compound	case	method	remark	standard Gibbs energy change at 25 °C [kJ/mol]
aqueous conversion of [In(C6H6O7)(H2O)4]⁺ (capped trigonal prismatic, singlet, ligand bound by 1 alcohol OH and 2 carboxyl O, protonated at carboxyl O and coordinated alcohol O) to [In(C6H6O7)(H2O)3]⁺ (octahedral, singlet, ligand bound by 1 alcohol OH and 2 carboxyl O, protonated at carboxyl O and coordinated alcohol O)	balanced by liquid water; ligand, in any protonation state: citrate	ωB97M-V/SMD//B3LYP-D4 with 12 explicit outer waters and a learned potential's vibrations	not checked against measurements; unsure by about 10 kJ/mol	19.0
the aqueous conversion of C3H4O4 (singlet, protonated at carboxyl O ×2) to C3H4O4 (singlet, closed by a hydrogen bond from an acidic OH to another of its oxygens, protonated at carboxyl O ×2)	ligand, in any protonation state: malonate	r2SCAN-D4/SMD//B3LYP-D4 with no outer waters	not checked against measurements	-8.0
aqueous conversion of [Ti(H3SiO4)(OH)2(H2O)3]⁺ (distorted octahedral, singlet, ligand bound by 1 O, protonated at O ×3) to [Ti(H3SiO4)(OH)2(H2O)2]⁺ (trigonal bipyramidal, singlet, ligand bound by 1 O, protonated at O ×3)	balanced by liquid water; ligand, in any protonation state: silicate	ωB97M-V/SMD//B3LYP-D4 with no outer waters	not checked against measurements	20.9
aqueous conversion of [Zn(C2H6O7P2)(H2O)4] (octahedral, singlet, ligand bound by 2 phosphoryl O, protonated at alcohol O and phosphoryl O ×2) to [Zn(C2H6O7P2)(H2O)4] (trigonal bipyramidal, singlet, ligand bound by 1 phosphoryl O, protonated at alcohol O and phosphoryl O ×2)	ligand, in any protonation state: 1-hydroxyethane-1,1-diphosphonate	PBE0-D3(BJ)/SMD//B3LYP-D4 with no outer waters	not checked against measurements	0.1
the aqueous conversion of [RuO2F2(H2O)2] (octahedral, triplet) to [RuO2F2(H2O)] (trigonal bipyramidal, triplet)	balanced by liquid water	ωB97M-V/SMD//B3LYP-D4 with 12 explicit outer waters and a learned potential's vibrations	not checked against measurements; unsure by about 10 kJ/mol	24.0
aqueous conversion of [As(HO2)3(OH)3]⁻ (octahedral, singlet, ligand bound by 3 O, protonated at O ×3) to [AsO(HO2)3(OH)]⁻ (trigonal bipyramidal, singlet, ligand bound by 3 O, protonated at O ×3)	balanced by liquid water; ligand, in any protonation state: peroxide	LC-ωPBE-D3(BJ)/SMD//B3LYP-D4 with no outer waters	not checked against measurements	3.0
the aqueous conversion of [GaF4(H2O)2]⁻ (octahedral, singlet) to [GaF4(H2O)]⁻ (trigonal bipyramidal, singlet)	balanced by liquid water	ωB97M-V/SMD//B3LYP-D4 with 12 explicit outer waters and a learned potential's vibrations	not checked against measurements; unsure by about 10 kJ/mol	37.0
aqueous conversion of [La(C6H5O7)(H2O)6] (tricapped trigonal prismatic, singlet, ligand bound by 3 carboxyl O, protonated at alcohol O) to [La(C6H5O7)(H2O)5] (dodecahedral, singlet, ligand bound by 1 alcohol OH and 2 carboxyl O, protonated at coordinated alcohol O)	balanced by liquid water; ligand, in any protonation state: citrate	ωB97M-V/SMD//B3LYP-D4 with no outer waters	not checked against measurements	-8.1
aqueous conversion of [Co(H3SiO4)(H2O)5]²⁺ (octahedral, singlet, ligand bound by 1 O, protonated at O ×3) to [Co(H3SiO4)(H2O)5]²⁺ (octahedral, quintet, ligand bound by 1 O, protonated at O ×3)	ligand, in any protonation state: silicate	LC-ωPBE-D3(BJ)/SMD//B3LYP-D4 with no outer waters	not checked against measurements	3.3
the aqueous conversion of [In(C4H5O4)(OH)(H2O)4]⁺ (octahedral, singlet, ligand bound by 1 carboxyl O, protonated at carboxyl O) to [In(C4H4O4)(H2O)5]⁺ (octahedral, singlet, ligand bound by 1 carboxyl O)	balanced by liquid water; ligand, in any protonation state: succinate	LC-ωPBE-D3(BJ)/SMD//B3LYP-D4 with no outer waters	not checked against measurements	-5.4
the aqueous conversion of [Pb(NO3)(H2O)4]⁺ (roughly square pyramidal, singlet, ligand bound by 1 O) to [Pb(NO3)(H2O)4]⁺ (pentagonal pyramidal, singlet, ligand bound by 2 O)	ligand, in any protonation state: nitrate	r2SCAN-D4/SMD//B3LYP-D4 with no outer waters	not checked against measurements	-8.1
aqueous conversion of [In(C3H7NO2)(OH)(H2O)4]²⁺ (octahedral, singlet, ligand bound by 1 carboxyl O, protonated at amine N) to [In(C3H7NO2)(OH)(H2O)5]²⁺ (pentagonal bipyramidal, singlet, ligand bound by 1 carboxyl O, protonated at amine N)	balanced by liquid water; ligand, in any protonation state: β-alaninate	ωB97M-V/SMD//B3LYP-D4 with 12 explicit outer waters and a learned potential's vibrations	not checked against measurements; unsure by about 10 kJ/mol	29.0
aqueous conversion of [Y(HPO4)(H2O)8]⁺ (capped square antiprismatic, singlet, ligand bound by 1 phosphoryl O, protonated at phosphoryl O) to [Y(HPO4)(H2O)6]⁺ (capped trigonal prismatic, singlet, ligand bound by 1 phosphoryl O, protonated at phosphoryl O)	balanced by liquid water; ligand, in any protonation state: phosphate	LC-ωPBE-D3(BJ)/SMD//B3LYP-D4 with no outer waters	not checked against measurements	-17.7
the aqueous conversion of [Zr(OH)4(H2O)2] (distorted octahedral, singlet) to [Zr(OH)4(H2O)] (trigonal bipyramidal, singlet)	balanced by liquid water	r2SCAN-D4/SMD//B3LYP-D4 with no outer waters	not checked against measurements	7.3
aqueous conversion of [Ni(HO2)3(H2O)3]⁻ (octahedral, triplet, ligand bound by 3 O, protonated at O ×3) to [Ni(HO2)3(H2O)2]⁻ (square pyramidal, triplet, ligand bound by 3 O, protonated at O ×3)	balanced by liquid water; ligand, in any protonation state: peroxide	ωB97M-V/SMD//B3LYP-D4 with no outer waters	not checked against measurements	13.9
aqueous conversion of [La(HO2)(H2O)7]²⁺ (distorted capped square antiprismatic, singlet, ligand bound by 1 O and 1 OH, protonated at coordinated O) to [La(HO2)(H2O)5]²⁺ (capped trigonal prismatic, singlet, ligand bound by 1 O and 1 OH, protonated at coordinated O)	balanced by liquid water; ligand, in any protonation state: peroxide	LC-ωPBE-D3(BJ)/SMD//B3LYP-D4 with no outer waters	not checked against measurements	-1.4